Computed values

| crystal | symmetry | system | functional | result |
|---|---|---|---|---|
| Sc5TeSe5 | P-1 | Cl on the Se site (ClSe) (site 3 of 3), 1 of 15 replaced | r2SCAN | substitution energy E_sub 0.44 eV |
| EuAl2Ge2 | P-3m1 | (11-20) surface, 8.4 Å film | HSE06 | ionization energy 3.61 eV |